Computed values

Formula  Space group  Theory  Remark  Elastic modulus C11 [GPa]  Elastic modulus C12 [GPa]  Elastic modulus C13 [GPa]  Elastic modulus C33 [GPa]  Elastic modulus C44 [GPa]
YGaP2  P-4m2  AM05  doubtful: the cell is unstable against strain in DFT  99.30  28.97  52.06  111.7  -14.40
MoZn8  I4/mmm  PET-OMat-S (machine-learned potential)  -  148.5  65.37  74.80  128.9  47.26